At the DFT (r2SCAN) level, MgWO4·H2O [C2/c] shows a formation energy of -2.08 eV per atom.

At the DFT (r2SCAN) level, Zr3Mn3AlAs2 [P-62m] shows a formation energy of -0.78 eV per atom.

At the VASP (PBEsol) level, niobium-doped WS2 containing 30 mol% MoS2, with a dopant concentration of 10^20.56 cm⁻³, after growth in 10^−4 bar of hydrogen at 900 °C and anion share 1 followed by annealing at 550 °C (remark: hydrogen from H2 or its compound with the anion, whichever gives it the lower chemical potential) shows a supersaturation of -0.127 eV.

At the DFT-PBE level, L12 Ni3Ge shows a volume of 11.4 Å³ per atom.

At the HSE06+D3 level, Li2SnS3 [C2/c] shows a magnetic moment of 0.00 μB per atom.

According to r²SCAN+rVV10, YBi2O4Br [P4/mmm] has a density of 7.90 g/cm³, an energy above competing phases of -83 meV/atom and a cohesive energy of 5.02 eV/atom.

At the rev-vdW-DF2 level, the (111) surface of TlBaOBr [Pmmn] shows a surface energy of 0.14 J/m².

According to VASP (PBEsol with hybrid band edges), ZnTe with 10% CdTe, doped with 10^17.85 cm⁻³ As, grown at 1000 °C with anion share 0.7 has a log10 of the holes per cm³ of 17.81, an acceptor level of 0.0519 eV, a log10 of the compensating charge per cm³ of 14.86 and a supersaturation of -0.472 eV.